Calculated properties

## GeSi$_5$ (P$\bar{3}$m1, No. 164), P replacing Ge (P$_{\mathrm{Ge}}$), 1 out of 8
PBEsol results
cell length a: 3.851 Å
lattice parameter c: 18.97 Å
mean dopant–neighbour distance over the 4 closest atoms: 2.338 Å
ΔV/V (per-atom volumes): -0.640 %